Calculated properties

[PBEsol] Al2InNAs2 (I-4m2), +3% biaxial strain in the (001) plane (remark: without LO-TO splitting): top zone-centre optical mode = 405 1/cm
[HSEsol] GaBP2 (Cm): calculated energy band gap = 1.23 eV
[PBEsol+D3] SrSbH (R3m): atomic volume = 24.7 Å3/atom
[r2SCAN+SOC] Sc2CF2 (P-3m1) (remark: doubtful): reciprocal of the direction-averaged inverse hole effective mass = 1.091 m0
[PET-OMat-S (machine-learned potential)] SrCdBiF (P4/nmm), +2% uniaxial strain along [110]: atomic volume = 25.7 Å3/atom
[HSE06] GaSbO3 (R3m), at 1.5 GPa: calculated Eg^dir = 4.641 eV
[MACE-MPA-0 (machine-learned potential)] Sc8Zr2MgZn intermetallic (I4/mmm): elastic stiffness c44 = 46.81 GPa, Hill-averaged Poisson ratio = 0.245, vL (polycrystal) = 4.912 km/s, polycrystalline transverse sound velocity = 2.853 km/s, Debye temperature from elastic constants = 330.5 K
[LDA] CdAs2 (cadmium arsenide) (P-3m1): atomic volume = 20.8 Å3/atom